Calculated properties

bare W(110), surface W atom (bonded to 10 W, and to 2 C and Ru of the adsorbate; 0.1 Å above the adsorbate-free surface's top heavy atom) beside intact adsorbed RuCp2, coverage 0.88 per nm² by RPBE ΔSCF on r2SCAN+rVV10 geometries (remark: its lab check passed, but had no case like this; partly dissociated, with a bond stretched by over 18%) => core-level W 4f7/2 binding energy (from the Fermi level, calibrated to one measured line) 31.34 eV, core-level W 4f7/2 binding-energy shift (relative to the substrate's own line) -0.05 eV